When CsScCl4 (P42/nmc) (-1% biaxial strain in the (001) plane) is calculated with GGA-PBEsol (remark: doubtful), the conduction-band effective mass is 2.96 m_e.
We ran AM05 on Zn2HfSnO6 (R3) and found that its conduction-band effective mass is 0.28 m_e.
We ran LDA on Na4SnS4 (P-421c) and found that its conduction-band effective mass is 0.28 m_e.
When MgZn3O4 (Pmm2) (-0.75% biaxial strain in the (001) plane) is calculated with BLYP+D3, the conduction-band effective mass is 0.22 m_e.